DFT results

compound & system & method & remark & result \\
\hline
mono-Cl-terminated Ge(100)-(2×1) (one Cl bonded to each dimer atom) & etch step (*Ge)GeCl3 + H(g) → *Ge• + GeHCl3(g) (H• breaking the last Ge-Ge back bond; once the site has reacted with 2 Cl2), 1.28 nm² cell & transition-state theory on HSE06-D3(BJ)//r2SCAN+rVV10 with a ωB97M-V cluster correction & r2SCAN+rVV10 missed its lab check on barriers; includes the strain of a crowded layer; semilocal DFT tends to lower or remove radicals' barriers & log10 of the rate in s⁻¹ at which a free site reacts over the barrier with the gas at 1 Torr, 25 °C -3.0; log10 of the rate in s⁻¹ at which a free site reacts over the barrier with the gas at 1 Torr, 250 °C 0.5; log10 of the rate in s⁻¹ at which a free site reacts over the barrier with the gas at 1 Torr, 600 °C 2.3 \\
Sn solute at the Σ5(310)[001] STGB in bcc Mo & substituting on the most open Mo site, one solute atom per 0.78 nm² & DFT-r2SCAN & this method missed its lab check & energy of the segregated solute minus that of the solute on a substitutional site in bulk Mo -0.65 eV \\
amorphous Si3N4 with 4.3 NH2 and 4.3 NH per nm² & reaction C7H5O2* + H* → C6H6 + CO2* at a full inhibitor layer of benzoic acid (bound by PhCOOH + NH2* → C7H5O2* + NH3; 4.3 per nm²), 1.16 nm² cell & HSE06-D3(BJ)//r2SCAN+rVV10 & r2SCAN+rVV10 missed its lab check on layers' densities and losses; its edge-sharing tetrahedra may be unusually reactive; one patch of a glass that a learned potential made; the slab has a lower form & activation barrier 4.03 eV; reaction energy to the adsorbed products 0.35 eV; reaction energy with products at infinite separation 0.97 eV; ΔE$_{des}$ (gaseous product) 0.62 eV \\
Ge-doped t-ZrO$_2$ (P42/nmc) at 12.5% of cation sites, with dopants filling successive neighbouring cation planes perpendicular to the polar-phase c axis & stress-free, Zr28Ge4O64 cell & r2SCAN+rVV10 & not checked against measurements & mean electronic dielectric constant 4.98 \\